Simulation summary

MS2 predicts that ZnPdCa4 [P4/mmm] has a mean density of states in a window of roughly ±0.2 eV centred on EF of 0.681 states/eV per atom. SCAN+rVV10 gives Bi2Sb2SeSTe4 [P2/m] a mixing enthalpy with respect to P2/m BiSbSeTe2 and P2/m BiSbSTe2 of 3.289 meV atom⁻¹. PET-MAD-S 1.6 (machine-learned potential) predicts that La2InSi2 [Immm] has a Hill shear modulus of 34.26 GPa, a polycrystalline Young's modulus (Hill) of 85.12 GPa, a Poisson's ratio (Voigt–Reuss–Hill average) of 0.242, a longitudinal sound speed in the polycrystalline material of 4.124 km s⁻¹, a transverse sound velocity vt of the polycrystalline aggregate of 2.405 km s⁻¹ and an elastic Debye temperature θD of 271.0 K. PBEsol predicts that AlAcSrO4 [I4mm] has a single-crystal elastic constant C33 of 216.8 GPa, a single-crystal elastic constant C44 of 80.85 GPa, a Poisson's ratio (Voigt–Reuss–Hill average) of 0.279, a longitudinal sound speed in the polycrystalline material of 5.900 km s⁻¹, a transverse sound velocity vt of the polycrystalline aggregate of 3.268 km s⁻¹ and an elastic Debye temperature θD of 460.0 K. GW (G0W0@PBE) gives NbAu2 [P6/mmm] a calculated VBM–CBM gap of 0.00 eV. PBEsol predicts that Zr2NbMoN4 [Pmm2] has an incompressibility of 303 GPa. PET-OMAD-S (machine-learned potential) gives SnSc2Se4 [C2/m] an incompressibility of 44 GPa. MACE-MPA-0 (machine-learned potential) predicts that YNbAl4 [F-43m] has an incompressibility of 125 GPa.